Simulation summary

rev-vdW-DF2 gives an ordered monolayer of the phosphonic acid C12H27O3P (R-PO(OH)2 → RPO3H* + ½ H2, R = dodecyl) on bare Mo(110) substrate (packing density 3.58 molecules/nm², 1 per supercell) (remark: not checked against measurements) a reaction energy per molecule (from the uncoated surface and the gas, negative if favourable) of -3.60 eV, a reaction energy per area (from the uncoated surface and the gas, negative if favourable) of -12.9 eV/nm² and a work function of the uncoated surface of 4.86 eV.
rev-vdW-DF2 gives an ordered monolayer of the alcohol C18H38O (R-OH → RO* + ½ H2, R = octadecyl) on bare Cu(111) substrate (packing density 5.21 molecules/nm², 2 per supercell) (remark: not checked against measurements) a reaction energy per molecule (from the uncoated surface and the gas, negative if favourable) of -1.54 eV, a reaction energy per area (from the uncoated surface and the gas, negative if favourable) of -8.0 eV/nm² and a work function of the uncoated surface of 5.07 eV.